vdW-DF-C09 run on Mo₄Ru₂NiAl₉ [P4mm], at the lattice parameters of Ti₄Ru₂NiAl₉ finished: density of states within about 0.4 eV of the Fermi level = 0.911 states/eV per atom
DFT-PBEsol run on Sr₃GeO₅ [P4̄3m] finished: formation energy = -2.60 eV per atom
DFT (LDA) run on KInBiH [P3m1] finished: shear modulus (Hill average) = 14.56 GPa, Young's modulus (Hill average) = 36.15 GPa, elastic constant C11 = 64.81 GPa, elastic constant C12 = 22.43 GPa, elastic constant C13 = 13.23 GPa
r2SCAN+D3(BJ) run on TaW₂S₂Se₄ [P3m1] finished: lattice constant a = 3.306 Å, lattice constant c = 19.64 Å, density = 8.296 g/cm³, mean distance to the nearest neighbour = 2.507 Å, shortest distance from S to its first shell of neighbours = 2.461 Å, longest distance from S to its first shell of neighbours = 2.463 Å
DFT-HSE06 run on BaInAlO₄ [I4mm] finished: theoretical smallest direct gap = 2.985 eV
PET-OMat-S (machine-learned potential) run on LaCo₂Ge₂ [I4/mmm] finished: formation energy = -0.59 eV per atom
DFT-PBEsol run on LuInOSe₂ [P4/nmm] finished: theoretical band gap = 0.51 eV
DFT-HSE06 run on CaRh₂S₆ [P3̄1m] finished: formation energy = -0.60 eV per atom
DFT-r2SCAN run on TbPtP [F-43m] finished: largest spin moment on one atom = 5.882 μB, Poisson's ratio (Hill average) = 0.472
DFT-HSE06 run on Pb₃Cd₂S₅ [I4/mmm] finished: lattice constant a = 4.140 Å, lattice constant c = 28.33 Å, density = 6.885 g/cm³, mean distance to the nearest neighbour = 2.710 Å, shortest distance from Cd to its first shell of neighbours = 2.571 Å, longest distance from Cd to its first shell of neighbours = 2.929 Å
DFT-HSE06 run on Ag₂GaAsSe₄ [I4̄] finished: theoretical band gap = 1.43 eV
DFT-r2SCAN run on Ti₇Mn₂ [C2/m] finished: shortest distance from Ti to its first shell of neighbours = 2.471 Å, longest distance from Ti to its first shell of neighbours = 3.040 Å
TM run on IrSbTe [P213], +1% biaxial strain in the (111) plane finished: theoretical smallest direct gap = 1.139 eV
SCAN+rVV10 run on In6PAs5 [R3] finished: onset of strong absorption (10 per μm) = 1.932 eV, reflectance at 589 nm = 35.75 %, refractive index at 589 nm = 3.815, extinction coefficient at 589 nm = 0.752, refractive index at 193 nm = 1.197, extinction coefficient at 193 nm = 2.383
BEEF-vdW run on Fe₅Al₃ [Cmmm], +1.5% [001] uniaxial strain finished: net magnetic moment = 0.96 μB per atom
DFT-HSE06 run on Hf₂TiNi₄Ge₄ [Immm] finished: density of states within about 0.4 eV of the Fermi level = 0.264 states/eV per atom
DFT-r2SCAN run on VSi₄C₄Sn [Cm] finished: net magnetic moment = 0.10 μB per atom
HSE06+D3(BJ) run on C7H3ClN2O2 [P-1], at 6 GPa finished: theoretical band gap = 3.43 eV
MACE-MPA-0 (machine-learned potential) run on La₂PdZnSb₂O₂ [P4̄m2] finished: bulk modulus = 79 GPa
DFT-HSE06 run on V₇Ag [Im3̄m] finished: density of states within about 0.2 eV of the Fermi level = 0.942 states/eV per atom
B3LYP run on Al₄Te₄BrClI₂ [P1] finished: theoretical band gap = 3.11 eV
DFT-PBEsol run on Zr5CrN6 [C2/m] (remark: not the ground state) finished: density of states within about 0.4 eV of the Fermi level = 0.383 states/eV per atom, spin polarisation near the Fermi level = 10.67 %, shear modulus (Hill average) = 150.1 GPa, Young's modulus (Hill average) = 378.3 GPa, largest spin moment on one atom = 2.182 μB, Poisson's ratio (Hill average) = 0.260
PET-OMat-S (machine-learned potential) run on YCdAl [P6₃/mmc] finished: volume = 23.0 Å³ per atom
MS2 run on InGa2Se4 [P-42m] finished: density of states within about 0.2 eV of the Fermi level = 0.320 states/eV per atom
DFT-r2SCAN run on Zr₂PtNiSi₄ [Cmc2₁], +1.5% (001) biaxial strain finished: longest distance from Si to its first shell of neighbours = 3.072 Å, strain normal to the (001) plane = -1.322 %
HISS run on CsErS₂ [P6₃/mmc] (remark: not the ground state) finished: largest spin moment on one atom = 2.830 μB
r2SCAN+D3(BJ) run on Hf₂TiSe₆ [C2/m] finished: lattice constant a = 13.85 Å, lattice constant b = 3.685 Å, lattice constant c = 8.858 Å, density = 6.735 g/cm³, mean distance to the nearest neighbour = 2.605 Å, β of the conventional cell = 106.6 °
MACE-MPA-0 (machine-learned potential) run on Ta₃Cd₂ [I4/mmm] (remark: doubtful: it relaxed to a cell whose proportions differ from the given one's by over 8%; without LO-TO splitting) finished: highest zone-center phonon frequency = 133 cm⁻¹
MS1 run on Na2TlAsO4 [I-42m] finished: formation energy = -1.56 eV per atom
RS-DDH run on Cs₄In₄As₃P [P1] finished: theoretical band gap = 1.08 eV
BEEF-vdW run on Ni2AgCu2Al5 [C2/m], +2.4% biaxial strain in the (010) plane finished: density of states within about 0.2 eV of the Fermi level = 0.300 states/eV per atom
DFT-r2SCAN run on HfWZr₂Si₄ [Pmm2] finished: volume = 17.3 Å³ per atom